Calculated properties

Ti3SiC2 (P63/mmc) by linear response in r2SCAN => electron-phonon mass enhancement parameter λ 0.39